Computed values

Within PBEsol (partly with r2SCAN force constants) + T-matrix and Boltzmann transport, P_O in α-Al2O3 [R-3c] (charge state -1, free-carrier scattering neglected, defect concentration 1 × 10²⁰ cm⁻³, directionally averaged) (remark: the same calculation in r2SCAN missed its lab check on dopants that give free carriers; the defect's scattering is probably a little low) is found to have a 300 K lattice thermal conductivity with phonon MFPs boundary-limited to 20 nm of 9.92 W/(m K), a 300 K lattice thermal conductivity with phonon MFPs boundary-limited to 100 nm of 15.3 W/(m K) and a 300 K lattice thermal conductivity with phonon MFPs boundary-limited to 1000 nm of 22.4 W/(m K).

antipolar orthorhombic (Pbca) HfO2 doped with 9.38 cat.% Sr, charge-compensated by oxygen vacancies on 4.69% of the O sites (unstressed, disorder represented by a single Hf29Sr3O61 quasirandom cell) was studied in r2SCAN+rVV10, where its average effective coordination number of Sr equals 6.5, its d_mean(Sr), bond length equals 2.468 Å, its average effective coordination number of Hf equals 6.4, its d_mean(Hf), bond length equals 2.119 Å, its average effective coordination number of O equals 3.2 and its d_mean(O), bond length equals 2.124 Å.

Within PBE0-D3(BJ)//ωB97X-D3(BJ), the oxidative addition reaction Pt(CH3)2 + SiH2Cl2 → Pt(SiH2Cl)(CH3)2Cl in the gas phase (remark: the same calculation in ωB97M-V missed its lab check on activation energies) is found to have an enthalpy of the singlet transition state for step 2 of 2 relative to the separated reactants at 298 K of -61.9 kJ/mol.

an isolated pair of neutral Ti and Hf atoms (lowest electronic state found, head-on collision, by centre-of-mass energy) was studied in scalar-relativistic LDA (remark: not checked against measurements; lacks spin-orbit coupling, which matters here), where its minimum interatomic separation R_min in a collision at 1 eV equals 1.628 Å, its minimum interatomic separation R_min in a collision at 3 eV equals 1.570 Å, its minimum interatomic separation R_min in a collision at 10 eV equals 1.447 Å, its minimum interatomic separation R_min in a collision at 30 eV equals 1.277 Å and its minimum interatomic separation R_min in a collision at 100 eV equals 1.043 Å.

Be_Al in monoclinic Al7N8Sc [Cm] (chemically ordered alloy, 2a site, 4 N neighbors, mean bond length 1.91 Å) was studied in HSE06 (remark: the carriers may be the host's own; a charge may not be stable; the host's gap may be too narrow; not checked against measurements), where its transition level ε(+1/0) measured from the VBM equals 0.55 eV and its donor ionization energy (+1/0) equals 4.82 eV.

adsorbed H2O on hydroxylated bixbyite-type Y2O3(111), 3.1 bridging OH/nm² (coverage 0.52 per nm², reacted: split into OH (on Y) and H (on O), 1 O-H bond opened) was studied in HSE06-D3//r2SCAN+rVV10 (remark: not checked against measurements; other products may be lower), where its E_ads for reactive adsorption from the gas phase (negative if exothermic) equals -1.12 eV.

Within ωB97M-V//r2SCAN+rVV10, the etch step (*O)SiF3 + HF(g) + H2O(g) → *OH + H2O(g) + SiF4(g) (HF breaking the last Si-O back bond, with H2O as the proton's relay; once the site has reacted with 1 HF) on hydroxylated α-quartz SiO2(0001) surface with a geminal silanol density of 9.7 OH/nm² (1.44 nm^2 surface supercell) (remark: r2SCAN+rVV10 missed its lab check on barriers; a higher saddle may lie on the way) is found to have a forward barrier measured from an intermediate of 1.09 eV, an energy of the transition state relative to the isolated reactants of -0.05 eV, an E_a,reverse relative to an intermediate of 1.06 eV and an overall activation barrier including product desorption (maximum energy increase from any state to a subsequent one) of 1.09 eV.

Within ωB97M-V/SMD//B3LYP-D4, the second transition state in the aqueous cleavage of the Ge-Ge bond of GeH2(GeH3)-GeH3 (a cluster model of germanium) by water (helped by F⁻) (3 further explicit waters, etchant at 1 mol/L, direct path with no adduct; at this point: 2 H transfers) is found to have an IAO charge on the central Ge atom of 0.68 e and an IAO charge on the leaving Ge of -0.18 e.

A C atom (in C2H5; bonded to 3 H and C, and to Mo of the surface) of reacted EtI (split into C2H5 (on Mo) and I (on Mo)) on uncovered (110) face of molybdenum (adsorbate coverage of 0.89 per nm²) was studied in r2SCAN ΔSCF on r2SCAN+rVV10 geometries (remark: not checked against measurements; other products may be lower), where its core-level C 1s binding-energy shift (relative to C bonded to 3 H and C in gaseous EtI, after adding the adsorbate-free surface's work function) equals -1.25 eV, its initial-state part of the C 1s shift (relative to C bonded to 3 H and C in gaseous EtI, after adding the adsorbate-free surface's work function) equals 1.67 eV and its final-state (screening) part of the C 1s shift (relative to C bonded to 3 H and C in gaseous EtI, after adding the adsorbate-free surface's work function) equals -2.92 eV.

thermally activated (plasma-free) ALD of IrAl on IrAl(110) exposing both Al and Ir, exposures in the order IrF6, AlI3, H2 (doses: 10 Pa for 2 s then 100 Pa for 10 s then 100 Pa for 10 s, with 5 s purges) was studied in a mean-field microkinetic model on RPBE//rev-vdW-DF2 (worse than guessing on published processes) (remark: this model missed its lab check; saturation is unsure, as dense layers rebuild the surface; no growth of IrAl; that may be false, as this functional puts deposition too far uphill; the amount may depend on the film's assumed reach; the outcome rests on a by-product's vapour pressure, which is very unsure), where its net areal density of Al atoms added per cycle at 200 °C equals 0.029 atoms/nm² and its net areal density of Ir atoms added per cycle at 200 °C equals 0.029 atoms/nm².

Within LAK on r2SCAN geometries, an In atom (bonded to 5 O; 2.63 Å from the defect) at an O vacancy (charge +2; the missing O was bonded to 4 In; nearest metals In at 2.4 Å, In at 2.6 Å, In at 2.6 Å, In at 2.7 Å and Ga at 3.8 Å) in a-InGaZnO (In:Ga:Zn = 3:2:1) (remark: such values missed their lab check, which had only other elements; a learned potential made the glass) is found to have a ¹¹⁵In nuclear quadrupole coupling constant (C_Q) of -332 MHz.

The reaction SiHCl3(g) → SiHCl2* + Cl* (dissociative adsorption) at the two atoms of one dimer (bare Si and bare Si) on H-terminated Si(001)-(2×1) apart from the reaction site, with one C atom in the nearest equivalent top-layer site not bonded to the reaction site (periodic surface cell, 2.36 nm²) was studied in HSE06-D3(BJ)//r2SCAN+rVV10 with a ωB97M-V cluster correction (remark: not checked against measurements), where its adsorption energy before reaction (negative if bound) equals -0.58 eV and its reaction energy from separated reactants to product equals -2.58 eV.

the gas-phase reaction GeH3Cl → GeH2 + HCl was studied in transition-state theory on ωB97M(2)//PBE0-D3(BJ) (remark: not checked against measurements), where its common logarithm of the unimolecular rate coefficient in the high-pressure limit (s⁻¹), 200 °C equals -12.1, its common logarithm of the unimolecular rate coefficient in the high-pressure limit (s⁻¹), 300 °C equals -7.5 and its common logarithm of the unimolecular rate coefficient in the high-pressure limit (s⁻¹), 400 °C equals -4.3.

Within HSE06-D3(BJ)//r2SCAN+rVV10, the reaction Ge2H6(g) → GeH3* + GeH3* (dissociative adsorption) at the two atoms of one dimer (bare Ge and bare Ge) on Si(001)-(2×1):H surface, apart from the reacting sites (periodic surface cell, 2.36 nm²) (remark: r2SCAN+rVV10 missed its lab check on barriers) is found to have a barrier height referenced to the adsorbed state of 0.45 eV, an apparent activation energy (TS relative to the separated reactants) of -0.21 eV, a reverse barrier height E_b,rev of 2.24 eV and an overall energy barrier (largest rise from any state to a later one) of 0.45 eV.

orthorhombic HfP2 [Pnma] (r²SCAN geometry, b < a < c setting) was studied in LAK + Boltzmann transport with a constant mean free path (remark: the same calculation in r2SCAN missed its lab check; the mean Hall coefficient's sign depends on the scattering that is assumed; so anisotropic that a polycrystal's value can lie far from the mean), where its low-field ordinary Hall constant at 295 K for a field applied along the a direction (positive if hole-like) equals 34.4 ×10⁻¹⁰ m³/C, its ordinary low-field Hall coefficient R_H for B ∥ b at 295 K (negative for electrons) equals -30.9 ×10⁻¹⁰ m³/C, its low-field ordinary Hall coeff. (295 K, B ∥ c, n-type negative) equals 11.8 ×10⁻¹⁰ m³/C and its direction-averaged ordinary low-field Hall coefficient R_H at 295 K (negative for electrons) equals 5.09 ×10⁻¹⁰ m³/C.

the reaction CoI(CO)(g) + e⁻ → CoI⁺(g) + CO(g) + 2e⁻ was studied in PBE0-D3(BJ)//ωB97X-D3(BJ) (remark: not checked against measurements; an electronic state is unsure), where its thermochemical reaction threshold ΔE(0 K) equals 10.02 eV.